First-principles data

non-crystalline InGaZnO4 formed by cooling at 270 kelvin per picosecond, O vacancy (charge +1; the missing O was bonded to 2 In and 1 Ga; nearest metals In at 1.1 Å, In at 2.4 Å, Ga at 2.9 Å, Ga at 3.3 Å and Zn at 3.7 Å) | r2SCAN (remark: not checked against measurements; a learned potential made the glass; the structure isn't a minimum in HSE06; this form is never the stable one in HSE06) | second-moment width √M2 of the full In, Ga and H ESR hyperfine envelope: 342.7 mT | residual In, Ga and H hyperfine-induced ESR width without the dominant nucleus (SD of the full spectrum about its centre): 115.6 mT | spin PR (fraction of the ~170-atom supercell): 0.050
non-crystalline In–Ga–Zn oxide with [In]:[Ga]:[Zn] = 3:1:2, O vacancy holding one H (charge 0; as H on metal; the missing O was bonded to 2 In, 1 Ga and 1 Zn; nearest metals Zn at 1.9 Å, Ga at 2.0 Å, In at 2.1 Å, In at 2.2 Å and Ga at 3.7 Å) | r2SCAN (remark: not checked against measurements; a learned potential made the glass; it may ionize in a larger cell; this form is never the stable one in HSE06) | second-moment width √M2 of the full In, Ga and H ESR hyperfine envelope: 618.3 mT | residual In, Ga and H hyperfine-induced ESR width without the dominant nucleus (SD of the full spectrum about its centre): 41.1 mT | spin PR (fraction of the ~170-atom supercell): 0.043
amorphous In-Ga-Zn oxide (In:Ga:Zn = 2:3:1), O vacancy (charge +1) | HSE06 on r2SCAN geometries (remark: not checked against measurements; a learned potential made the glass; such forms are almost never the stable ones; some sites may ionize in a larger cell; some sites aren't minima in HSE06) | SD of the complete ESR hyperfine pattern from In, Ga and H (26-site average): 239.8 mT | lowest root-mean-square width of the overall ESR hyperfine envelope from In, Ga and H nuclei among 26 sites: 9.3 mT | greatest overall electron spin resonance rms line width due to In, Ga and H hyperfine structure among 26 sites: 720.9 mT | standard deviation (1σ) across 26 sites of the overall rms ESR linewidth from In, Ga and H hyperfine coupling: 218.4 mT
amorphous Ga-Zn oxide (Ga:Zn = 1:1), interstitial H (charge 0; as H on metal; nearest metals Zn at 1.7 Å, Zn at 1.9 Å, Ga at 3.1 Å, Zn at 3.4 Å and Ga at 3.6 Å) | r2SCAN (remark: not checked against measurements; a learned potential made the glass; the structure isn't a minimum in HSE06; this form is never the stable one in HSE06) | second-moment width √M2 of the full In, Ga and H ESR hyperfine envelope: 12.5 mT | residual In, Ga and H hyperfine-induced ESR width without the dominant nucleus (SD of the full spectrum about its centre): 2.0 mT | spin PR (fraction of the ~160-atom supercell): 0.048
non-crystalline In–Ga–Zn oxide with [In]:[Ga]:[Zn] = 1:3:6, O vacancy (charge +1; the missing O was bonded to 2 Ga and 2 Zn; nearest metals Ga at 1.8 Å, Zn at 2.2 Å, Zn at 2.4 Å, Ga at 3.0 Å and Zn at 3.1 Å) | r2SCAN (remark: not checked against measurements; a learned potential made the glass; it may ionize in a larger cell; this form is never the stable one in HSE06) | second-moment width √M2 of the full In, Ga and H ESR hyperfine envelope: 71.5 mT | residual In, Ga and H hyperfine-induced ESR width without the dominant nucleus (SD of the full spectrum about its centre): 18.3 mT | spin PR (fraction of the ~150-atom supercell): 0.045
amorphous In-Ga-Zn oxide (In:Ga:Zn = 1:4:1), O vacancy (charge +1; the missing O was bonded to 3 Ga; nearest metals Ga at 1.8 Å, Ga at 2.4 Å, Ga at 2.8 Å, Ga at 2.9 Å and Ga at 3.1 Å) | LAK on r2SCAN geometries (remark: not checked against measurements; a learned potential made the glass; this form is never the stable one in HSE06) | second-moment width √M2 of the full In, Ga and H ESR hyperfine envelope: 127.6 mT | residual In, Ga and H hyperfine-induced ESR width without the dominant nucleus (SD of the full spectrum about its centre): 7.5 mT | spin PR (fraction of the ~170-atom supercell): 0.024
amorphous In-Ga oxide (In:Ga = 1:5), interstitial H (charge 0; as a hydroxyl; nearest metals Ga at 2.1 Å, Ga at 2.4 Å, In at 2.7 Å, Ga at 2.7 Å and Ga at 3.3 Å) | HSE06 on r2SCAN geometries (remark: not checked against measurements; a learned potential made the glass; this form is never the stable one in HSE06) | second-moment width √M2 of the full In, Ga and H ESR hyperfine envelope: 119.9 mT | residual In, Ga and H hyperfine-induced ESR width without the dominant nucleus (SD of the full spectrum about its centre): 9.0 mT | spin PR (fraction of the ~180-atom supercell): 0.022
amorphous Ga2O3, O vacancy (charge +1; the missing O was bonded to 3 Ga; nearest metals Ga at 1.7 Å, Ga at 1.9 Å, Ga at 2.0 Å, Ga at 3.1 Å and Ga at 3.4 Å) | HSE06 on r2SCAN geometries (remark: not checked against measurements; a learned potential made the glass; this form is never the stable one in HSE06) | second-moment width √M2 of the full In, Ga and H ESR hyperfine envelope: 82.5 mT | residual In, Ga and H hyperfine-induced ESR width without the dominant nucleus (SD of the full spectrum about its centre): 12.3 mT | spin PR (fraction of the ~180-atom supercell): 0.036
amorphous In-Ga-Zn oxide (In:Ga:Zn = 1:2:1), O vacancy (charge +1; the missing O was bonded to 1 In, 2 Ga and 1 Zn; nearest metals Ga at 1.8 Å, Zn at 2.3 Å, Ga at 2.4 Å, In at 2.5 Å and Ga at 3.6 Å) | r2SCAN (remark: not checked against measurements; a learned potential made the glass; this form is never the stable one in HSE06) | second-moment width √M2 of the full In, Ga and H ESR hyperfine envelope: 82.9 mT | residual In, Ga and H hyperfine-induced ESR width without the dominant nucleus (SD of the full spectrum about its centre): 11.8 mT | spin PR (fraction of the ~170-atom supercell): 0.034
non-crystalline In–Ga–Zn oxide with [In]:[Ga]:[Zn] = 1:3:2, O vacancy holding one H (charge 0; as H on metal; the missing O was bonded to 1 In, 1 Ga and 1 Zn; nearest metals Zn at 1.8 Å, Ga at 1.8 Å, In at 2.5 Å, Ga at 3.1 Å and Zn at 3.2 Å) | HSE06 on r2SCAN geometries (remark: not checked against measurements; a learned potential made the glass; this form is never the stable one in HSE06) | second-moment width √M2 of the full In, Ga and H ESR hyperfine envelope: 115.4 mT | residual In, Ga and H hyperfine-induced ESR width without the dominant nucleus (SD of the full spectrum about its centre): 12.3 mT | spin PR (fraction of the ~170-atom supercell): 0.027
amorphous In-Ga-Zn oxide (In:Ga:Zn = 1:1:2), O vacancy (charge +1; the missing O was bonded to 2 In and 2 Zn; nearest metals Zn at 2.0 Å, In at 2.1 Å, In at 2.3 Å, Zn at 2.4 Å and In at 3.2 Å) | r2SCAN (remark: not checked against measurements; a learned potential made the glass; this form is never the stable one in HSE06) | second-moment width √M2 of the full In, Ga and H ESR hyperfine envelope: 240.9 mT | residual In, Ga and H hyperfine-induced ESR width without the dominant nucleus (SD of the full spectrum about its centre): 54.5 mT | spin PR (fraction of the ~160-atom supercell): 0.084
amorphous In-Ga-Zn oxide (In:Ga:Zn = 4:1:1), O vacancy holding one H (charge 0; as H on metal; the missing O was bonded to 3 In and 1 Ga; nearest metals In at 2.1 Å, In at 2.4 Å, Ga at 2.6 Å, In at 3.0 Å and In at 3.0 Å) | HSE06 on r2SCAN geometries (remark: not checked against measurements; a learned potential made the glass; this form is never the stable one in HSE06) | second-moment width √M2 of the full In, Ga and H ESR hyperfine envelope: 82.7 mT | residual In, Ga and H hyperfine-induced ESR width without the dominant nucleus (SD of the full spectrum about its centre): 39.8 mT | spin PR (fraction of the ~170-atom supercell): 0.035
non-crystalline In–Ga–Zn oxide with [In]:[Ga]:[Zn] = 2:1:1, O vacancy (charge +1; the missing O was bonded to 2 In and 2 Zn; nearest metals Zn at 1.9 Å, Zn at 2.0 Å, In at 2.4 Å, In at 2.5 Å and Ga at 3.3 Å) | HSE06 on r2SCAN geometries (remark: not checked against measurements; a learned potential made the glass; it may ionize in a larger cell; this form is never the stable one in HSE06) | second-moment width √M2 of the full In, Ga and H ESR hyperfine envelope: 64.7 mT | residual In, Ga and H hyperfine-induced ESR width without the dominant nucleus (SD of the full spectrum about its centre): 36.6 mT | spin PR (fraction of the ~170-atom supercell): 0.077
amorphous In-Zn mixed oxide with a molar In-to-Zn ratio of 1:2, interstitial H (charge 0; as H on metal; nearest metals Zn at 1.7 Å, Zn at 1.8 Å, In at 2.3 Å, In at 2.7 Å and Zn at 3.5 Å) | HSE06 on r2SCAN geometries (remark: not checked against measurements; a learned potential made the glass; this form is never the stable one in HSE06) | second-moment width √M2 of the full In, Ga and H ESR hyperfine envelope: 21.0 mT | residual In, Ga and H hyperfine-induced ESR width without the dominant nucleus (SD of the full spectrum about its centre): 14.0 mT | spin PR (fraction of the ~160-atom supercell): 0.046
amorphous Ga-Zn mixed oxide with a molar Ga-to-Zn ratio of 2:1, O vacancy (charge +1; the missing O was bonded to 2 Ga and 1 Zn; nearest metals Zn at 1.6 Å, Ga at 1.7 Å, Ga at 2.7 Å, Ga at 3.2 Å and Ga at 3.5 Å) | r2SCAN (remark: not checked against measurements; a learned potential made the glass; this form is never the stable one in HSE06) | second-moment width √M2 of the full In, Ga and H ESR hyperfine envelope: 92.8 mT | residual In, Ga and H hyperfine-induced ESR width without the dominant nucleus (SD of the full spectrum about its centre): 1.4 mT | spin PR (fraction of the ~170-atom supercell): 0.033
non-crystalline In–Ga–Zn oxide with [In]:[Ga]:[Zn] = 1:1:4, O vacancy (charge +1; the missing O was bonded to 4 Zn; nearest metals Zn at 2.0 Å, Zn at 2.1 Å, Zn at 2.2 Å, Zn at 3.2 Å and Zn at 3.3 Å) | r2SCAN (remark: not checked against measurements; a learned potential made the glass; this form is never the stable one in HSE06) | second-moment width √M2 of the full In, Ga and H ESR hyperfine envelope: 13.2 mT | residual In, Ga and H hyperfine-induced ESR width without the dominant nucleus (SD of the full spectrum about its centre): 9.8 mT | spin PR (fraction of the ~160-atom supercell): 0.075
amorphous In-Ga mixed oxide with a molar In-to-Ga ratio of 1:1, O vacancy holding two H (charge +1; as H2; the missing O was bonded to 3 Ga; nearest metals Ga at 1.8 Å, Ga at 2.2 Å, Ga at 2.3 Å, Ga at 3.3 Å and In at 3.4 Å) | LAK on r2SCAN geometries (remark: not checked against measurements; a learned potential made the glass; it may ionize in a larger cell; this form is never the stable one in HSE06) | second-moment width √M2 of the full In, Ga and H ESR hyperfine envelope: 129.1 mT | residual In, Ga and H hyperfine-induced ESR width without the dominant nucleus (SD of the full spectrum about its centre): 57.8 mT | spin PR (fraction of the ~180-atom supercell): 0.054
amorphous In-Zn mixed oxide with a molar In-to-Zn ratio of 1:1, O vacancy (charge +1; the missing O was bonded to 2 In and 1 Zn; nearest metals In at 2.0 Å, Zn at 2.1 Å, In at 2.2 Å, In at 3.1 Å and In at 3.3 Å) | LAK on r2SCAN geometries (remark: not checked against measurements; a learned potential made the glass; it may ionize in a larger cell; this form is never the stable one in HSE06) | second-moment width √M2 of the full In, Ga and H ESR hyperfine envelope: 343.5 mT | residual In, Ga and H hyperfine-induced ESR width without the dominant nucleus (SD of the full spectrum about its centre): 17.1 mT | spin PR (fraction of the ~160-atom supercell): 0.046
amorphous In-Zn mixed oxide with a molar In-to-Zn ratio of 2:1, O vacancy (charge +1) | r2SCAN (remark: not checked against measurements; a learned potential made the glass; such forms are almost never the stable ones; most sites may ionize in a larger cell; some sites aren't minima in HSE06) | SD of the complete ESR hyperfine pattern from In, Ga and H (11-site average): 347.2 mT | lowest root-mean-square width of the overall ESR hyperfine envelope from In, Ga and H nuclei among 11 sites: 214.2 mT | greatest overall electron spin resonance rms line width due to In, Ga and H hyperfine structure among 11 sites: 422.8 mT | standard deviation (1σ) across 11 sites of the overall rms ESR linewidth from In, Ga and H hyperfine coupling: 77.8 mT
non-crystalline In–Ga–Zn oxide with [In]:[Ga]:[Zn] = 3:2:1, O vacancy (charge +1; the missing O was bonded to 3 In and 1 Ga; nearest metals Ga at 1.8 Å, In at 2.3 Å, In at 2.6 Å, In at 2.7 Å and In at 3.7 Å) | r2SCAN (remark: not checked against measurements; a learned potential made the glass; this form is never the stable one in HSE06) | second-moment width √M2 of the full In, Ga and H ESR hyperfine envelope: 96.3 mT | residual In, Ga and H hyperfine-induced ESR width without the dominant nucleus (SD of the full spectrum about its centre): 63.0 mT | spin PR (fraction of the ~170-atom supercell): 0.043
non-crystalline In–Ga–Zn oxide with [In]:[Ga]:[Zn] = 2:1:3, O vacancy (charge +1; the missing O was bonded to 2 In, 1 Ga and 1 Zn; nearest metals In at 2.4 Å, In at 2.4 Å, Zn at 2.5 Å, Ga at 2.7 Å and Ga at 3.2 Å) | HSE06 on r2SCAN geometries (remark: not checked against measurements; a learned potential made the glass; it may ionize in a larger cell; this form is never the stable one in HSE06) | second-moment width √M2 of the full In, Ga and H ESR hyperfine envelope: 192.6 mT | residual In, Ga and H hyperfine-induced ESR width without the dominant nucleus (SD of the full spectrum about its centre): 38.7 mT | spin PR (fraction of the ~160-atom supercell): 0.054
amorphous Ga-Zn mixed oxide with a molar Ga-to-Zn ratio of 5:1, interstitial H (charge 0; as H on metal; nearest metals Zn at 1.9 Å, Ga at 2.2 Å, Ga at 2.8 Å, Ga at 2.9 Å and Ga at 3.0 Å) | r2SCAN (remark: not checked against measurements; a learned potential made the glass; this form is never the stable one in HSE06) | second-moment width √M2 of the full In, Ga and H ESR hyperfine envelope: 21.4 mT | residual In, Ga and H hyperfine-induced ESR width without the dominant nucleus (SD of the full spectrum about its centre): 4.1 mT | spin PR (fraction of the ~170-atom supercell): 0.024